Q: What does r2SCAN+rVV10 give for Bi2GaSnTe6 in P21/m?
A: The mass per unit volume is 6.81 g/cm3, the energy above the lowest-energy combination of other phases is 27 meV/atom, the cohesive energy is 2.93 eV atom⁻¹ and the N(EF) is 0.22 per eV per atom.

Q: What does r2SCAN+DMFT at 600 K with a fixed double counting, paramagnetic give for iron ditelluride in C2/m, No. 12 (double counting: fixed, bands: r2scan, kelvin: 600)?
A: The energy gap from paramagnetic DMFT is 0.0 eV.
In the lab, FeTe2 (marcasite, Pnnm) shows a band gap of 0.92 eV (polycrystal, thermal gap, from data above 600 K).